Computed values

* NiCuGaAl (space group F-43m): GGA-PBEsol E_f -0.34 eV atom⁻¹
* Ca3N2 (space group R-3c): HSE calculated VBM–CBM gap 1.74 eV; vs lab value: Ca3N2 (α, anti-bixbyite, Ia-3): band gap = 1.55 eV